Computed values

formula & system & theory & remark & initial-state ΔBE(O 1s) vs. the O mean in the defect-free film [eV] & initial-state O 1s core-level shift (CLS) from the same atom's binding energy in the pristine structure [eV] \\
\hline
InGaZnO₄ in a low-density amorphous state at 5.24 g/cm³ & O atom (bonded to 1 In, 1 Ga and 1 Zn; 3.82 Å from the defect) at interstitial H (charge +1; as a hydroxyl; nearest metals Zn at 2.4 Å, In at 2.5 Å, In at 2.7 Å, In at 2.7 Å and Zn at 3.6 Å) & r²SCAN & not checked against measurements; a learned potential made the glass; without the cell's charged background, about 0.2 eV higher per unit of positive charge; with the core hole its sign may differ & 0.02 & 0.20 \\